When an In atom (bonded to 6 O; 3.65 Å from the defect) at an O vacancy holding one H (charge -1; as H on metal; the missing O was bonded to 1 In, 1 Ga and 2 Zn; nearest metals Ga at 1.7 Å, Zn at 2.0 Å, Zn at 2.4 Å, In at 3.1 Å and Ga at 3.2 Å) in amorphous InGaZnO4 is calculated with r2SCAN (remark: not checked against measurements; a learned potential made the glass; it may ionize in a larger cell; metals trap two of the electrons, and in HSE06 such forms are almost never as stable as charge +1; without the cell's charged background, about 0.2 eV higher per unit of positive charge; with the core hole its sign may differ), the initial-state In 1s binding-energy shift (relative to its element's mean in the defect-free film) is -0.42 eV and the initial-state In 1s binding-energy shift (relative to the same atom without the defect) is 0.05 eV.